Simulation summary

crystal  system  functional  remark  C_Q(⁷¹Ga) [MHz]
amorphous In-Ga-O with In:Ga = 1:5  Ga atom (bonded to 5 O; 2.47 Å from the defect) at interstitial H (charge -1; as a hydroxyl; nearest metals Ga at 2.4 Å, Ga at 2.5 Å, Ga at 2.5 Å, Ga at 2.7 Å and Ga at 2.8 Å)  HSE06 on r2SCAN geometries  such values missed their lab check; a learned potential made the glass; metals trap two of the electrons, and in HSE06 such forms are almost never as stable as charge +1  10.5